* freestanding (010)-oriented antipolar Pbca Hf$_{0.5}$Zr$_{0.5}$O$_{2}$ thin film with a thickness of 6 cation layers, indexed on a 10.0 × 5.2 × 5.1 Å cell, Hf and Zr in alternate planes, with 2 × (O replaced by NH) on each face per 51 Å² cell: one-shot HSE06 on r2SCAN+rVV10 orbitals and geometries (remark: not checked against measurements; the bare film is only metastable; sensitive to the arrangement of H) change in ionisation energy from the bare film (from the bulk band edge, mean of both faces) -0.84 eV
* ordered In$_{0.25}$Al$_{0.75}$P (P-43m), cerium substitutional on indium, an ordered alloy, in the growth that favours it most, with chemical potentials relative to the elements of -2.81 eV for Ce and 0 eV for In: r2SCAN with HSE06 band edges (remark: not converged with the cell's size; not checked against measurements) formation energy with Fermi level at valence band top (charge +2) 2.31 eV, formation energy with Fermi level at valence band top (charge -1) 5.31 eV
* diamond(100)-2×1 with two H per surface dimer, one on each atom, etch step (*C)2(*CH)CH + H(g) → (*C)2CH2 + *CH• (H• breaking the C-C dimer bond), 1.01 nm² cell: rev-vdW-DF2//r2SCAN+rVV10 (remark: not checked against measurements) adsorption energy before reaction (negative if bound) -0.10 eV, reaction energy (from the separated reactants to the product) -0.72 eV
* alpha-quartz SiO2 (P3221), interstitial B, net spin 0 μB at charge +3 and 1 μB at charge +2: HISS (remark: one charge is never the lowest (negative U); an unsure charge correction; this method missed its lab check) transition level above valence band (+3/+2) 4.25 eV, transition level below conduction band (+3/+2) 4.73 eV
* the reaction HCl* → Cl* + H* on Si-terminated CoSi2(111) precovered with 9.9 Cl per nm², 1.12 nm² cell: harmonic transition-state theory on optB88-vdW//rev-vdW-DF2 (remark: the same calculation in rev-vdW-DF2 missed its lab check on clean surfaces' barriers; the surface itself rearranges; the layer rearranges into a lower form than its reference; the layer has a lower arrangement that the search missed; counts from the reactant's rearranged layer; may include a further rebuilding of the surface) log10 of the forward rate constant in s⁻¹ (200 °C) -0.4, log10 of the forward rate constant in s⁻¹ (300 °C) 1.6, log10 of the forward rate constant in s⁻¹ (400 °C) 3.1
* TaCl$_{5}$* dissociation into TaCl$_{4}$* and Cl* on Si-terminated TaSi$_{2}$(10-12) with 17.7 preadsorbed Ta atoms per nm², 1.53 nm² cell: rev-vdW-DF2 (remark: the layer has a lower arrangement that the search missed; the surface itself rearranges) Ta-Cl distance in the transition state (breaking bond) 3.43 Å, magnitude of the transition state's imaginary frequency (rigid slab) 59 cm-1, net Bader charge on the adsorbate in the transition state -2.19 e, zero-point correction to the forward barrier -0.01 eV
* gaseous Sn(OEt)4, name: tetraethoxotin: binary-encounter-Bethe (BEB) theory on G0W0 levels//ωB97X-D3(BJ) (remark: not checked against measurements) electron-impact ionization rate coefficient (Maxwellian electrons, kT = 2 eV) 5.7e-16 m³/s, electron-impact ionization rate coefficient (Maxwellian electrons, kT = 3 eV) 5.3e-15 m³/s, electron-impact ionization rate coefficient (Maxwellian electrons, kT = 5 eV) 3.9e-14 m³/s, electron-impact ionization rate coefficient (Maxwellian electrons, kT = 10 eV) 2.2e-13 m³/s
* 4H-carborundum, pair made of a chlorine substitutional on carbon and an arsenic substitutional on silicon, 4H polytype, charge +1, spin 1/2, on the hexagonal site of C and the hexagonal site of Si, about Cs symmetry, nucleus: Cl with 3 Si at 2.20 to 2.45 Å, part of the defect, 2.45 Å from the atom with the most spin: DD-PBE0 on HSE06 geometries (remark: the isotropic part lacks core polarization) isotropic ³⁵Cl hyperfine coupling a 74.2 MHz, axial ³⁵Cl hyperfine coupling b (A∥ = a + 2b) 2.18 MHz
* bare β-Si3N4(0001), reaction BCl3 → BCl2* + Cl* (dissociative adsorption), 1.50 nm² cell: r2SCAN+rVV10 zero-point correction to the adsorption energy before reaction 0.04 eV, zero-point correction to the reaction energy (from the separated reactants to the product) 0.07 eV
* monoclinic hafnium(IV) oxide, pair made of the hydrogen interstitial and a titanium substitutional on hafnium, net spin 0 μB at charge -1 and 1 μB at charge -2, in a metastable form at charge -2: DD-r2SCAN (remark: one charge is never the lowest (negative U); the pair isn't bound at some charges; such values missed their lab check) vertical emission energy if radiative (electron capture at charge -1) 0.59 eV, vertical photoionization energy (electron release from charge -2) 3.08 eV
* gaseous Sr(C5Me5)2, name: bis(pentamethylcyclopentadienyl)strontium: binary-encounter-Bethe (BEB) theory on G0W0 levels//ωB97X-D3(BJ) (remark: not checked against measurements) electron energy at the peak of the ionization cross section 68 eV
* the reaction Zr(CH3O)(MeCp)2(CH3)(g) + 25/6 AlH3(N(CH3)3)(g) → ZrAl3(s) + 7/6 Al(MeCp)(g) + cyclo[C(CH2)CHCHCHCH](g) + 25/6 N(CH3)3(g) + CO(g) + 55/6 H2(g): optB88-vdW//rev-vdW-DF2 (remark: this method missed its lab check, putting depositions too far uphill) electronic reaction energy 6.72 eV, reaction free energy with each gas at 1 bar (200 °C) -1.09 eV, reaction free energy with each gas at 1 bar (300 °C) -2.51 eV, reaction free energy with each gas at 1 bar (400 °C) -3.94 eV
* non-crystalline In–Ga–Zn oxide with [In]:[Ga]:[Zn] = 3:2:1, In atom (bonded to 5 O; to 6 O without the defect; 3.09 Å from the defect) at interstitial H (charge -1; as a hydroxyl; nearest metals Ga at 2.3 Å, Ga at 2.5 Å, In at 2.6 Å, In at 3.1 Å and In at 3.2 Å): r²SCAN (remark: such values missed their lab check, which had only other elements; a learned potential made the glass; metals trap two of the electrons, and in HSE06 such forms are almost never as stable as charge +1; includes a lasting rearrangement of the glass) quadrupole coupling C_Q of ¹¹⁵In -347 MHz, field-gradient asymmetry η 0.60
* otherwise clean GaN(11-20), reaction H2O(g) + Cl* → OH* + HCl(g) (exchange with a surface group; the molecule's H atom bonds to the surface group's Cl atom, and the rest of the molecule stays on the surface) at a surface Ga atom, a neighbouring N bears H, 1.14 nm² cell: HSE06-D3(BJ)//r2SCAN+rVV10 (remark: its k-points omit Γ, so the gap may be too wide) calculated gap of the thin slab with its surface states (before the step) 3.69 eV, highest occupied level of the slab (before the step, relative to vacuum) -6.79 eV, lowest unoccupied level of the slab (before the step, relative to vacuum) -3.11 eV, calculated gap of the thin slab with its surface states (after the step, with any gaseous product gone) 3.59 eV, highest occupied level of the slab (after the step, with any gaseous product gone, relative to vacuum) -6.54 eV, lowest unoccupied level of the slab (after the step, with any gaseous product gone, relative to vacuum) -2.95 eV
* monolayer puckered SnSe (free-standing) containing Al_Sn: HSE06 (remark: such values missed their lab check) transition level above valence band (+1/0) 1.06 eV, transition level below conduction band (+1/0) 0.54 eV, transition level relative to the vacuum level (+1/0) -3.71 eV
* non-crystalline In–Ga–Zn oxide with [In]:[Ga]:[Zn] = 2:3:1, O atom (bonded to 2 Ga and 1 Zn; 2.87 Å from the defect) at an O vacancy (charge 0; the missing O was bonded to 1 In and 2 Ga; nearest metals Ga at 1.5 Å, In at 1.9 Å, Ga at 2.4 Å, Ga at 3.3 Å and Ga at 3.7 Å): r²SCAN (remark: such values missed their lab check; a learned potential made the glass) quadrupole coupling C_Q of ¹⁷O 5.25 MHz, field-gradient asymmetry η 0.38
* non-crystalline Ga-Zn oxide of metal composition Ga:Zn = 5:1, O atom (bonded to 3 Ga; 3.70 Å from the defect) at an O vacancy (charge 0; the missing O was bonded to 3 Ga; nearest metals Ga at 1.2 Å, Ga at 1.7 Å, Ga at 2.6 Å, Ga at 3.1 Å and Ga at 3.1 Å): r²SCAN (remark: not checked against measurements; a learned potential made the glass; includes a lasting rearrangement of the glass; with the core hole its sign may differ) initial-state O 1s binding-energy shift (relative to its element's mean in the defect-free film) -0.26 eV, initial-state O 1s binding-energy shift (relative to the same atom without the defect) 0.04 eV
* interstitial-type O defect near the boundary of non-crystalline SiO$_{2}$ on non-crystalline InGaZnO$_{4}$, 1.8 Å into the amorphous InGaZnO4 from interface 1, bonded to 1 In + 1 Si + 1 Zn at charge +2, bonded to 1 In + 1 Si + 1 Zn at charge -2: TASK (remark: one site in one model; includes a wider rearrangement of the stack; the defect moves or rebonds away from this site; not converged with the cell's size; its depth differs with its charge; the same calculation in HSE06 missed its lab check) transition level above valence band of amorphous InGaZnO4 (0/-2) 0.93 eV
* bilayer of HfSSe (Se-Hf-S from the bottom) on HfS$_{2}$ in AbC CaB stacking, sites lettered from the bottom, anions in capitals, strained to a common lattice: HSE06-D3(BJ) on r2SCAN+rVV10 geometries (remark: not checked against measurements; sensitive to the layer spacing, which this method didn't relax) energy relative to AbC AbC stacking 120.87 meV per unit cell
* TiSi (titanium monosilicide) (Pnma), Ga impurity, rich limits set by the pure elements or spontaneous vacancies, ignoring other compounds: RPBE on r2SCAN geometries (remark: the same calculation in r2SCAN missed its lab check) equilibrium activation energy of diffusion by Si vacancies, from its most stable site (Ti-rich) 3.81 eV, equilibrium activation energy of diffusion by Si vacancies, from its most stable site (Si-rich) 5.29 eV
* non-crystalline In–Ga–Zn oxide with [In]:[Ga]:[Zn] = 2:1:3, Zn atom (bonded to 4 O at 1.93 to 2.05 Å), defect-free, quenched sample 5: r²SCAN (remark: such values missed their lab check; a learned potential made the glass) quadrupole coupling C_Q of ⁶⁷Zn 20.9 MHz, field-gradient asymmetry η 0.55
* a-InGaZnO$_{4}$, O atom (bonded to 1 Ga and 2 Zn; 2.67 Å from the defect) at an O vacancy (charge +2; the missing O was bonded to 4 Zn; nearest metals Zn at 2.3 Å, Zn at 2.4 Å, Zn at 2.4 Å, Zn at 3.3 Å and Zn at 3.4 Å): HSE06 on r2SCAN geometries (remark: such values missed their lab check; a learned potential made the glass) quadrupole coupling C_Q of ¹⁷O 5.54 MHz
* NbB$_{2}$ (niobium diboride) (P6/mmm), F$_\text{i}$ migration: r2SCAN+rVV10 on rescaled r2SCAN geometries (remark: not checked against measurements; the real crystal is probably full of vacancies, unlike this ideal one) migration barrier for diffusion within the (001) plane (without zero-point energy) 0.43 eV, migration barrier for diffusion within the (001) plane (with zero-point energy from r2SCAN) 0.41 eV
* MoO adsorbed on Si-terminated Mo3Si(110) precovered with 11.8 O per nm², 1.35 nm² cell: rev-vdW-DF2 (remark: the surface itself rearranges; the layer rearranges into a higher form than its reference, and a lower one may exist; the layer has a lower arrangement that the search missed) shortest bond from adsorbate Mo to surface Si 2.37 Å, shortest bond from adsorbate Mo to surface Mo 2.86 Å, shortest bond from adsorbate O to surface Si 1.68 Å, Mo-O bond length within the adsorbate 1.91 Å
* wurtzite AlN (P63mc), C on N's site next to Ca on Al's site, in its lowest form at each charge: DD-r2SCAN (remark: not checked against measurements) relaxation volume (charge 0) 14.7 Å³, slope of the formation energy with tensile biaxial strain in the (001) plane (charge 0) -335 meV/%, slope of the formation energy with tensile strain under uniaxial stress along [100] (charge 0, minimum over orientations) -152 meV/%, slope of the formation energy with tensile strain under uniaxial stress along [100] (charge 0, maximum over orientations) -103 meV/%
* hexagonal La2O3 (P-3m1), Co on La's site, charge 0, spin 2, about Cs symmetry, nucleus: O with 1 Co at 1.95 Å and 3 La at 2.35 to 2.36 Å, 1.95 Å from the atom with the most spin: HSE06 isotropic ¹⁷O hyperfine coupling a -13.7 MHz, axial ¹⁷O hyperfine coupling b (A∥ = a + 2b) -5.00 MHz, quadrupole coupling eQVzz/h of ¹⁷O -3.21 MHz, field-gradient asymmetry η 0.44, net spin on the atom (in its Voronoi cell) 0.165 electrons, net s spin on the atom (in its PAW sphere) 0.007 electrons
* the reaction SiCl2I2* → SiCl2I* + I* on Si-terminated Mo5Si3(110): optB88-vdW//rev-vdW-DF2 (remark: not checked against measurements) reaction energy (each species adsorbed separately) -1.84 eV
* bare silicon (111) in the adatom and rest-atom (2×2) reconstruction, Cl atom (bonded to Si of the surface) of reacted SiCl4 (split into Cl3Si (on Si) and Cl (on Si)), coverage 0.65 per nm²: HSE06 ΔSCF on r2SCAN+rVV10 geometries (remark: not checked against measurements; the real surface's full reconstruction is left out; other products may be lower) core-level Cl 2p3/2 binding-energy shift (relative to Cl bonded to Si in gaseous SiCl4) -3.10 eV
* amorphous In-Zn oxide (In:Zn = 1:2), In atom (bonded to 4 O and 1 H; to 5 O without the defect; 1.83 Å from the defect) at interstitial H (charge -1; as H on metal; nearest metals Zn at 1.6 Å, In at 1.8 Å, Zn at 2.3 Å, Zn at 3.3 Å and In at 3.4 Å): LAK on r2SCAN geometries (remark: such values missed their lab check, which had only other elements; a learned potential made the glass; usually not the lowest form at this charge) quadrupole coupling C_Q of ¹¹⁵In -196 MHz
* Ge (germanium), pair made of a substitutional nitrogen atom and a substitutional carbon atom, at the measured lattice, charge 0, spin 1/2, about C3v symmetry, nucleus: Ge with 4 Ge at 2.44 to 2.45 Å, 6.4 Å from the atom with the most spin, mean of 3 alike: r2SCAN on HSE06 geometries net spin on the atom (in its Voronoi cell) 0.008 electrons
* Zn-segregated Ru(0001)/α-quartz SiO$_{2}$(0001) coincidence interface, O-terminated, one solute atom per 0.82 nm², matched at 13:4 surface cells, rotated by 13.9°, SiO2 strained by -0.9% and -0.9%: GGA-PBEsol (remark: not checked against measurements; an idealized interface, with no sites tried inside the SiO2; may depend strongly on the coverage) segregation energy from a substitutional site in bulk Ru (negative if bound) (most stable site) -0.82 eV
* amorphous Ga-Zn oxide (Ga:Zn = 2:1), Zn atom (bonded to 4 O; 2.82 Å from the defect) at interstitial H (charge -1; as a hydroxyl; nearest metals Ga at 2.4 Å, Zn at 2.5 Å, Ga at 2.7 Å, Zn at 2.8 Å and Ga at 2.9 Å): LAK on r2SCAN geometries (remark: such values missed their lab check; a learned potential made the glass; metals trap two of the electrons; includes a lasting rearrangement of the glass) quadrupole coupling C_Q of ⁶⁷Zn 33.4 MHz